Computed values

| Compound | Theory | Remark | TS N···H distance (bond cleavage) [Å] | Magnitude of the imaginary frequency at the transition state in the rigid-slab approximation [cm-1] | Bader charge on the adsorbate in the transition state (net) [e] | E_ZPE(TS) − E_ZPE(IS) [eV] |
|---|---|---|---|---|---|---|
| the reaction Hf(NH)Cl2* → HfNCl2* + H* on Hf/N-terminated HfN(100) | rev-vdW-DF2 | the barrier may be too low, as DFT didn't follow the whole path | 1.38 | 1301 | -1.16 | -0.12 |